Calculated properties

GFN1-xTB (tight binding) run on rhombohedral ordered Mo0.25W0.75S2 in R3m, -1.5% biaxial strain in the (0001) plane finished: energy difference ΔE with respect to the unstrained lattice = 5.584 meV atom⁻¹, half-trace of the in-plane stress tensor (compression negative) = -3.608 GPa
MACE-MPA-0 (machine-learned potential) run on rhombohedral Co2 Cr1 Fe3 O8 in R-3m, +1.5% biaxial strain in the (0001) plane finished: energy difference ΔE with respect to the unstrained lattice = 4.574 meV atom⁻¹, half-trace of the in-plane stress tensor (compression negative) = 4.399 GPa
PET-MAD-S 1.6 (machine-learned potential) run on monoclinic ordered Ge0.75Si0.25 in Cm, +3% biaxial strain in the (001) plane, other dimensions held finished: energy difference ΔE with respect to the unstrained lattice = 19.07 meV atom⁻¹, half-trace of the in-plane stress tensor (compression negative) = 4.314 GPa
PBE+D3(BJ) run on HfTiS4 in P-3m1, +1% biaxial strain in the (0001) plane finished: energy difference ΔE with respect to the unstrained lattice = 1.774 meV atom⁻¹, half-trace of the in-plane stress tensor (compression negative) = 1.658 GPa
MACE-MPA-0 (machine-learned potential) run on tetragonal O6 Sn1 Sr2 Ti1 in I4/m, -0.8% uniaxial strain along [100] finished: energy difference ΔE with respect to the unstrained lattice = 0.552 meV atom⁻¹, tension-positive uniaxial stress = -1.719 GPa
PET-OMAD-S (machine-learned potential) run on monoclinic N3 Nb2 Ta1 in Cm, -2.4% biaxial strain in the (001) plane, other dimensions held finished: energy difference ΔE with respect to the unstrained lattice = 30.24 meV atom⁻¹, half-trace of the in-plane stress tensor (compression negative) = -20.12 GPa
rigid-ion Morse (force field) run on cubic ordered Ba0.5Sr0.5TiO3 in Fm-3m, -2.4% biaxial strain in the (110) plane finished: energy difference ΔE with respect to the unstrained lattice = 16.55 meV atom⁻¹, half-trace of the in-plane stress tensor (compression negative) = -9.188 GPa
PBE+U run on MgZn3O4 in Pmm2, -0.8% uniaxial strain along [100] finished: energy difference ΔE with respect to the unstrained lattice = 0.356 meV atom⁻¹, tension-positive uniaxial stress = -1.106 GPa